Q: What does GGA-PBEsol give for Bi2Se3 [Pnma] (at 1.5 GPa) (remark: doubtful)?
A: The directionally averaged hole effective mass (harmonic mean) is 0.331 mₑ.
As measured, Bi2Se3 (R-3m) at ambient pressure has a hole mass of 0.12 m_e.

Task: estimate the GGA-PBEsol result for SrCaZr2O6 [I-42m] (+2% uniaxial strain along [001], other dimensions held).
Answer: energy relative to the unstrained structure 5.703 meV atom⁻¹ and σ (uniaxial, tension positive) 6.911 GPa